{"compound": "WTe2", "system": "sheet, two layers, turned 180°, Te over a hollow", "method": "HSE06@PBE", "remark": "doubtful: the step to a band edge, which was taken from another method's bands, may not hold here", "calculated band gap [eV]": 1.6}
{"compound": "ordered In0.5Ga0.5S0.5Se0.5", "system": "two-dimensional (2D) nanosheet", "method": "r2SCAN meta-GGA", "remark": "doubtful", "electron affinity [eV]": 4.3}